DFT results

GeSiS2O2 (space group C2) by SCAN (remark: doubtful: it includes the strain energy of another functional's geometry) -> mixing energy relative to GeSiO4 and GeSiS4 in the I-4 structure 64.34 meV/atom
Lu2Zn17 (space group R-3m), Cd substituting for Zn (10-fold site), 1 in 34 by BLYP (remark: doubtful: it includes the strain energy of another functional's geometry) -> ΔE_sub 1.07 eV